DFT results

As1 O4 Yb1 (I4$_1$/amd) by HSE06+BSE -> binding energy of the lowest Q = 0 exciton 0.770 eV, BSE refractive index at 589 nm 1.906
Al3 Au1 O6 (P$\bar{1}$), at a pressure of 2 GPa by HSE06+BSE -> binding energy of the lowest Q = 0 exciton 1.663 eV, energy of the first bright exciton 2.902 eV
alpha-Mg$_2$C$_3$ by HSE06+BSE -> binding energy of the lowest Q = 0 exciton 0.676 eV, energy of the first bright exciton 3.048 eV, lowest photon energy hν with α ≥ 10 μm⁻¹ 2.887 eV, R at 589 nm 19.64 %, n at 589 nm 2.592
Hf1 O4 Ti1 (Cmmm) by HSE06+BSE -> binding energy of the lowest Q = 0 exciton 0.512 eV, BSE refractive index at 589 nm 2.382; vs observed: Hf1 O4 Ti1 (orthorhombic, Pbcn): refractive index = 2.2 (film, at 550 nm, annealed, XPS Hf:Ti 0.38:0.62)
Cl1 F6 K1 (R$\bar{3}$m) by HSE06+BSE -> binding energy of the lowest Q = 0 exciton 2.791 eV, energy of the first bright exciton 1.778 eV
Ba1 Br6 La1 Na1 (P3), (0001) biaxial strain, ε = -0.5% by HSE06+BSE (remark: doubtful) -> binding energy of the lowest Q = 0 exciton 0.969 eV, energy of the first bright exciton 4.413 eV, BSE refractive index at 589 nm 2.050
Mg2 O6 Sb1 Y1 (R3) by HSE06+BSE -> binding energy of the lowest Q = 0 exciton 0.988 eV, energy of the first bright exciton 4.733 eV, BSE refractive index at 589 nm 1.915
F6 Na1 Ta1 (R$\bar{3}$m) by HSE06+BSE -> binding energy of the lowest Q = 0 exciton 4.203 eV, energy of the first bright exciton 4.641 eV, R at 589 nm 3.992 %, n at 589 nm 1.499
Ga5 H9 (I4mm) by HSE06+BSE -> binding energy of the lowest Q = 0 exciton 0.609 eV, energy of the first bright exciton 2.649 eV, R at 589 nm 16.20 %, n at 589 nm 2.348
N (P$\bar{1}$), at a pressure of 1 GPa by HSE06+BSE -> binding energy of the lowest Q = 0 exciton 5.168 eV, energy of the first bright exciton 7.518 eV, BSE refractive index at 589 nm 1.456; vs observed: N2 (solid) at ambient pressure: refractive index = 1.22 (4 K)
Kr (P6$_3$/mmc), at a pressure of 1 GPa by HSE06+BSE -> binding energy of the lowest Q = 0 exciton 1.467 eV, energy of the first bright exciton 7.286 eV, BSE refractive index at 589 nm 1.577; vs observed: Kr (solid, Fm-3m) at ambient pressure: exciton binding energy = 1.5 eV (Frenkel exciton, gap minus lowest exciton energy), refractive index = 1.367 (at 589 nm, 67 K)
Ge1 S2 (P4$_1$2$_1$2) by G0W0+BSE -> binding energy of the lowest Q = 0 exciton 0.463 eV, BSE refractive index at 589 nm 2.452; vs observed: Ge1 S2 (amorphous): refractive index = 2.2 (at 589 nm)